Calculated properties

compound & space group & case & method & computed band gap [eV] \\
\hline
SrAuAs & P6$_3$/mmc, hexagonal & - & DFT (LDA) & 0.00 \\
IrAl$_5$ & R$\bar{3}$c, rhombohedral & at the lattice parameters of CoAl$_5$ & DFT (r2SCAN) & 0.00 \\